{"formula": "amorphous HfO2 with 6.7 OH/nm²", "case": "reaction C4H11O3Si* + H* → C4H10 + H2O3Si* at a full inhibitor layer of butyltrihydroxysilane (bound by Si(nBu)(OH)3 + OH* → SiC4H11O3* + H2O; 4.2 per nm²), simulation cell cross-section 1.19 nm²", "xc": "rev-vdW-DF2//r2SCAN+rVV10", "remark": "r2SCAN+rVV10 missed its lab check on layers' densities and losses; a higher saddle may lie on the way; one patch of a glass that a learned potential made; other bonds change too", "activation barrier [eV]": 2.73}
{"formula": "β-Si3N4(0001) surface terminated with 6.0 OH nm⁻² and 6.0 NH nm⁻²", "case": "(benzene)(1,3-cyclohexadiene)ruthenium adsorbed, 1.50 nm² supercell, gas pressure 10 Pa", "xc": "transition-state theory on optB88-vdW//r2SCAN+rVV10", "remark": "not checked against measurements; the slab has a lower form", "log10 of the equilibrium fractional coverage by the intact molecule, ignoring reactions (250 °C)": -6.8}
{"formula": "bare TiN(100) surface", "case": "reaction [C6H6N]* + Mo(MeCp)(CO)2(NO) → [C6H6N]Mo(MeCp)(CO)(NO)* + CO (Mo(MeCp)(CO)2(NO) = dicarbonyl(methylcyclopentadienyl)(nitrosyl)molybdenum) at a full inhibitor layer of aniline (bound by aniline → C6H6N* + ½ H2; 4.5 per nm²), less one molecule per cell,, simulation cell cross-section 1.78 nm²", "xc": "rev-vdW-DF2//r2SCAN+rVV10", "remark": "not checked against measurements; from a constrained structure, not a true saddle; its electronic state is in doubt", "activation barrier (from the adsorbed state) [eV]": 1.84}
{"formula": "clean W(110) surface", "case": "reaction [C6H5N]H* + HfCp(NMe2)3 → [C6H5N]Hf(C5H5)(NMe2)2* + HNMe2 (HfCp(NMe2)3 = (cyclopentadienyl)tris(dimethylamido)hafnium) at a full inhibitor layer of aniline (bound by aniline → C6H6N* + ½ H2; 2.7 per nm²), simulation cell cross-section 1.48 nm²", "xc": "r2SCAN+rVV10", "Bader charge of the reacting H atom at the transition state [e]": 0.48, "Bader charge of the reacting Hf atom at the transition state [e]": 2.41}
{"formula": "amorphous SiO2 with 4.1 OH/nm²", "case": "reaction O-H* + LaCp3 → O-La(C5H5)2* + CpH (LaCp3 = tris(cyclopentadienyl)lanthanum) at a full inhibitor layer of (dimethylamino)trimethylsilane (bound by SiMe3(NMe2) + H* → SiC3H9* + C2H7N; 2.8 per nm²), less one molecule per cell,, 1.45 nm² supercell, gas pressure 10 Pa", "xc": "transition-state theory on rev-vdW-DF2//r2SCAN+rVV10", "remark": "not checked against measurements; one patch of a glass that a learned potential made; the slab has a lower form; with estimated vibrations", "Arrhenius activation energy of the reaction from the adsorbed state (250 °C) [eV]": 0.59, "log10 of the rate constant of the reaction from the adsorbed state in s⁻¹ (250 °C)": 5.8, "log10 of the reverse rate constant in s⁻¹ (250 °C)": 8.5, "log10 of the reaction probability per collision (250 °C)": -4.8}
{"formula": "bare TaN(100) (cubic, distorted)", "case": "reaction HfCp(OMe)3 → Hf(C5H5)(OMe)2* + OMe* (HfCp(OMe)3 = (cyclopentadienyl)trimethoxohafnium), simulation cell cross-section 1.54 nm²", "xc": "RPBE//r2SCAN+rVV10", "remark": "not checked against measurements; a structure isn't fully relaxed; its electronic state is in doubt; the ideal slab's distortion is peculiar to this cell", "reaction energy (from the separated reactants to the adsorbed products, with the surface annealed) [eV]": -0.70}
{"formula": "clean Cu(110) surface", "case": "reaction Ru(tmm)(CO)3 → Ru(tmm)(CO)2* + CO* (Ru(tmm)(CO)3 = tricarbonyl(trimethylenemethane)ruthenium) at a full inhibitor layer of (dimethylamino)trimethylsilane (bound by SiMe3(NMe2) → SiC5H14N* + ½ H2; 1.9 per nm²), 1.08 nm² supercell, gas pressure 10 Pa", "xc": "transition-state theory on r2SCAN+rVV10", "remark": "not checked against measurements; from a constrained structure, not a true saddle; with estimated vibrations", "log10 of the prefactor of the reaction from the adsorbed state in s⁻¹ (250 °C)": 12.5}
{"formula": "clean Ru(0001) surface", "case": "reaction MeSO3H → O3SMe* + H* (by O-H scission; MeSO3H = methanesulfonic acid), simulation cell cross-section 1.01 nm²", "xc": "optB88-vdW//r2SCAN+rVV10", "remark": "r2SCAN+rVV10 missed its lab check on barriers; a lower, reacted state exists", "activation barrier (from the adsorbed state) [eV]": 0.10}
{"formula": "(2×1)-reconstructed Si(100) with each dimer capped by one NH2 and one H (NH2 groups all on the same side of the row)", "case": "reaction Si-H* + Ru(tmm)(CO)3 → Si-Ru(CO)3(tmm·H)* (Ru(tmm)(CO)3 = tricarbonyl(trimethylenemethane)ruthenium) at a full inhibitor layer of butanethiol (bound by BuSH + NH2* → C4H9S* + NH3; 3.4 per nm²), less one molecule per cell,, 1.18 nm² supercell, gas pressure 10 Pa", "xc": "transition-state theory on rev-vdW-DF2//r2SCAN+rVV10", "remark": "not checked against measurements; its electronic state is in doubt; with estimated vibrations", "Arrhenius activation energy of the reaction from the adsorbed state (250 °C) [eV]": 1.61, "log10 of the rate constant of the reaction from the adsorbed state in s⁻¹ (250 °C)": -3.2, "log10 of the reverse rate constant in s⁻¹ (250 °C)": 1.9, "log10 of the forward rate per site in s⁻¹, ignoring the reverse reaction (250 °C)": -12.4}
{"formula": "bare NiSi(010) slab cut from the Pnma cell with b as its shortest edge", "case": "reaction Hf(NEtMe)4 → C12H31HfN4* + H* (by C-H scission; Hf(NEtMe)4 = tetrakis(ethylmethylamido)hafnium), simulation cell cross-section 2.26 nm²", "xc": "RPBE//r2SCAN+rVV10", "remark": "r2SCAN+rVV10 missed its lab check on barriers; the slab has a lower form", "activation barrier (from the adsorbed state) [eV]": 1.10, "transition-state energy (relative to the separated reactants) [eV]": 2.03}
{"formula": "clean Mo(110) surface", "case": "AlCl3 adsorbed on a full inhibitor layer of (dimethylamino)trimethylsilane (bound by SiMe3(NMe2) → SiC5H14N* + ½ H2; 2.0 per nm²), simulation cell cross-section 1.54 nm²", "xc": "optB88-vdW//r2SCAN+rVV10", "remark": "not checked against measurements; the inhibitors move aside, over an unknown barrier", "molecular adsorption energy (negative if bound) [eV]": -2.01}
{"formula": "bare W-terminated (0001) WC", "case": "inhibitor layer of (dimethylamino)trimethylsilane (bound by SiMe3(NMe2) → SiC4H12N* + CH3*), simulation cell cross-section 0.88 nm²", "xc": "rev-vdW-DF2//r2SCAN+rVV10", "remark": "r2SCAN+rVV10 missed its lab check on layers' densities and losses; another form of the layer is likelier; sensitive to the site; this form may be reached only by further steps", "reaction energy per added molecule (from 0 to 1.1 per nm²) [eV]": -3.17}